Simulation summary

When TiS (P63/mmc) is calculated with DFT (r2SCAN), the volumetric mass density is 4.48 g/cm3, the energy above the convex hull of competing phases is 65 meV per atom, the cohesive energy is 5.40 eV per atom and the density of states at the Fermi energy is 0.71 per eV per atom. Experimentally, TiS (P63/mmc) has a density of 4.57 g/cm³ (x-ray).

We ran DFT (r2SCAN) on an isolated Au solute atom in N4 Sc2 Zr3 (P3̄m1, trigonal) and found that its solution energy of Au on the Zr site is 1.45 eV, its E_sol(Au_Zr) at the solubility limit is 2.90 eV and its change in supercell volume on replacing one zirconium atom with gold is 0.0 Å³.

When Br8 Mg7 O18 Sb10 (P1̄, triclinic) is calculated with r²SCAN+U+rVV10, the atomic volume is 19 Å3/atom.

We ran HSE06+D3 on Bi3 Sb1 Te6 (R3̄m, rhombohedral) and found that its calculated VBM–CBM gap is 0.5 eV.

We ran DFT (r2SCAN) on MoNi9Zn2 (P4/mmm) and found that its average energy of a set of vacancies is 1.53 eV.

When Mn4Ni15Pd (P4/mmm) is calculated with DFT (r2SCAN), the bulk modulus is 192 GPa.

When Mg2ZnO3 (P-3m1) is calculated with r²SCAN+rVV10, the magnetic moment per atom is 0.0 μ_B/atom.

When Ir2 Na2 O7 (Imma, orthorhombic) is calculated with DFT (r2SCAN), the volumetric mass density is 6.76 g/cm3, the energy above the convex hull of competing phases is 12 meV per atom, the cohesive energy is 4.37 eV per atom and the density of states at the Fermi energy is 0.28 per eV per atom.

We ran derived from a search for surface states (r²SCAN+rVV10) on Ag2 Ca1 Te2 (P3̄m1, trigonal) and found that its semilocal Eg(surface)/Eg(bulk) is 99 %.

When La1 N4 Ta2 (Cmcm, orthorhombic) is calculated with DFT (r2SCAN), the atomic volume is 12 Å3/atom.

We ran r²SCAN+rVV10 on a (001) slab of Bi2 O2 Pb1 Sr7 (I4/mmm, tetragonal) and found that its ionization energy is 2.8 eV.

When Ce3As2S (Immm) is calculated with DFT (r2SCAN) (remark: the magnetic order is undecided), the magnetic moment per atom is 0.0 μ_B/atom.

When MnNbO4 (P-1) is calculated with DFT (r2SCAN), the maximum atomic magnetic moment μ_max is 3.23 μB, the magnetization is 0.00 T and the energy advantage of parallel spin alignment over the best alternative arrangement is -26 meV per magnetic atom.

We ran DFT (r2SCAN) on a (112̄3) slab of Ba2 Hf7 O16 (R3̄, rhombohedral) and found that its ionization energy is 6.3 eV.

When NaPd2Ag (I4/mmm) is calculated with DFT (r2SCAN), the volumetric mass density is 8.70 g/cm3, the energy above the convex hull of competing phases is 87 meV per atom, the cohesive energy is 3.10 eV per atom and the density of states at the Fermi energy is 0.28 per eV per atom.

We ran r²SCAN+rVV10 on As1 Sb1 Se3 (Pnma, orthorhombic) and found that its formation energy per atom is -0.2 eV per atom.